HSE06 run on wurtzite GaN (No. 186), fluorine–calcium complex (F_{i}–Ca_{Ga}), charge -1, spin 1/2, about C1 symmetry, nucleus: N with 3 Ga at 1.89 to 2.04 Å and 1 Ca at 2.40 Å, with the most spin finished: ¹⁴N A-tensor eigenvalue of smallest magnitude = -10.6 MHz, intermediate-magnitude principal value of the ¹⁴N hyperfine tensor = -10.8 MHz, largest-magnitude principal component of the nitrogen-14 hyperfine interaction = 101 MHz, core-polarization correction to the ¹⁴N Fermi-contact hyperfine coupling = -38.1 MHz